Task: estimate the DFT (r2SCAN) result for polar orthorhombic (Pca21) Hf0.5Zr0.5O2 with Lu on 12.5% of the cation sites and Ta on 12.5% of the cation sites (stress-free, one quasi-random Hf12Zr12Lu4Ta4O64 cell, uniform polarization reversal with the polar and spacer layers swapping roles) (remark: not checked against measurements; another path to the same state is lower).
Answer: ferroelectric switching barrier 47.6 meV per formula unit

Task: estimate the r²SCAN+rVV10 result for the reaction HfCp(NMe2)3 → C11H22HfN3* + H* (by C-H scission; HfCp(NMe2)3 = (cyclopentadienyl)tris(dimethylamido)hafnium) at a full inhibitor layer of butanethiol (bound by BuSH → C4H9S* + ½ H2; 6.1 per nm²) on clean Cu(111) (lateral cell area: 1.48 nm²) (remark: not checked against measurements; a surface atom is drawn up, over an unknown barrier; from a constrained structure, not a true saddle).
Answer: ΔE_TS (vs. separated reactants) 4.03 eV, activation barrier from the adsorbed state 4.51 eV and ΔE_TS, inhibited minus uninhibited surface, each at its best site 4.68 eV

Q: What does DFT (r2SCAN) give for Hf-site Au (AuHf) in baddeleyite-type HfO2 (total magnetic moment 1 μB for q = -2 and 0 μB for q = -3) (remark: it has rearranged away from the named sites; this method missed its lab check)?
A: The E(2-/3-) - E_VBM is 2.82 eV and the E_CBM - E(2-/3-) is 1.76 eV.

Task: estimate the DFT (r2SCAN) result for a Zn atom (bonded to 5 O; to 6 O without the defect; 3.84 Å from the defect) at an O vacancy holding one H (charge +1; as H on metal; the missing O was bonded to 4 In; nearest metals In at 2.0 Å, In at 2.3 Å, In at 2.6 Å, In at 2.6 Å and In at 3.5 Å) in amorphous multicomponent oxide with In, Ga and Zn cations in a mole ratio of 4:1:1 (remark: not checked against measurements; a learned potential made the glass; without the cell's charged background, about 0.2 eV higher per unit of positive charge; with the core hole its sign may differ).
Answer: Zn 1s binding energy shift in the initial-state approximation, relative to the Zn mean in the pristine film -0.16 eV and initial-state Zn 1s core-level shift (CLS) from the same atom's binding energy in the pristine structure 0.13 eV